crystal, symmetry, case, theory, remark, result
hexagonal niobium diboride, -, "iron-for-niobium substitution, 1 of 8 replaced", PBEsol, doubtful: this method may have relaxed the cell to another structure than the given one, density of states within about 0.4 eV of the Fermi energy 0.338 states/eV per atom; spin polarization ratio near the Fermi energy -2.70 %; net spin magnetic moment per cell 1.673 μB; largest on-site spin moment 1.613 μB
(10-10)-oriented YbZnPb surface, P63mc, 8.1 Å thin film, PBEsol, -, specific surface energy 1.08 J/m²
Cr2Ta2C3, P-1, "W substituting for Ta, 1 in 10", LDA, doubtful: it includes the strain energy of another functional's geometry, ΔE_sub 1.44 eV
CGeSi3, Imm2, -, LDA, doubtful: it includes the strain energy of another functional's geometry, E_f 0.16 eV/atom
TaNb2Co9, -, "thin (0001)-oriented layer, film thickness ~12 Å, plane indexed on the ordered lattice, Pt replacing the outermost Co atoms", PBEsol, -, total magnetic moment per atom 0.15 Bohr magnetons per atom
MgPd3In3, R-3m, "neutral magnesium on the indium site, 28-atom supercell", r2SCAN, -, density of states within about 0.4 eV of the Fermi energy 0.374 states/eV per atom
(100)-oriented NbRu5 surface, Cmmm, 7.6 Å thin film, WC, doubtful: it includes the strain energy of another functional's geometry, specific surface energy 3.23 J/m²
(001)-oriented CaCu4P2 surface, P42/mnm, 5.6 Å thin film, SOGGA, -, density of states within about 0.2 eV of the Fermi energy 0.335 states/eV per atom
Ba3Pt7Sn2, C2/m, "neutral vacant platinum site (6-fold site), 36-atom cell, chemical potentials of the pure elements", WC, doubtful: it includes the strain energy of another functional's geometry, formation energy 2.47 eV
Cd8SeTe7, P3m1, "P substituting for Te (site 1 of 7), 1 in 21", r2SCAN+D4, -, ΔE_sub 1.73 eV
(11-20)-oriented ordered ScTe0.5S0.5 surface, P63/mmc, 3.8 Å thin film, r2SCAN, -, density of states within about 0.4 eV of the Fermi energy 0.706 states/eV per atom
W2ReMoS6Se2, -, free-standing 2D crystal, PBEsol, -, E_f -0.72 eV/atom